Calculated properties

With transition-state theory on HSE06-D3(BJ)//r2SCAN+rVV10 with a ωB97M-V cluster correction, we obtain for the reaction O-H* + MoO2Cl2 → O-MoO2Cl* + HCl (first ligand exchange) on Si(111), with one OH on each top Si atom (slab model with a 1.15 nm² lateral cell) (remark: r2SCAN+rVV10 missed its lab check on barriers) a log10 of the surface reaction rate constant in s⁻¹, starting from the adsorbed state, at 400 °C of 6.7.

Calculations on the reaction Cl* + H* → HCl(g) (recombinative desorption) at facing atoms of two dimer rows (Ge-Cl and Ge-H) on otherwise bare Si(001)-(2×1) (slab model with a 2.36 nm² lateral cell) with transition-state theory on r2SCAN+rVV10 (remark: this method missed its lab check on barriers; a state with two lone dangling bonds may have a lower, spin-polarized form; the products lie above the transition state) yield a log10 of the rate coefficient for crossing the barrier, in s⁻¹, at 400 °C of 2.7, a log10 of the rate coefficient for crossing the barrier, in s⁻¹, at 600 °C of 5.2, a log10 of the rate coefficient for crossing the barrier, in s⁻¹, at 800 °C of 6.8 and a log10 of the rate coefficient for crossing the barrier, in s⁻¹, at 1000 °C of 7.8.

With transition-state theory on r2SCAN+rVV10, we obtain for the reaction O-H* + O-Hf(OH)3* → (O)2Hf(OH)2* + H2O (condensation; following O-H* + HfCl4 → O-HfCl3* + HCl and then O-HfCl3* + H2O → O-HfCl2(OH)* + HCl and then O-HfCl2(OH)* + H2O → O-HfCl(OH)2* + HCl and then O-HfCl(OH)2* + H2O → O-Hf(OH)3* + HCl; the grafted Hf is bonded to one O and one OH of the surface) on amorphous SiO2 with a surface OH concentration of 4.1 per nm² (slab model with a 1.45 nm² lateral cell) (remark: not checked against measurements; may be largely strain; one patch of a glass that a learned potential made; the products lie above the transition state) a log10 of the rate coefficient for crossing the barrier, in s⁻¹, at 100 °C of 7.6, a log10 of the rate coefficient for crossing the barrier, in s⁻¹, at 200 °C of 8.5, a log10 of the rate coefficient for crossing the barrier, in s⁻¹, at 300 °C of 9.1 and a log10 of the rate coefficient for crossing the barrier, in s⁻¹, at 400 °C of 9.5.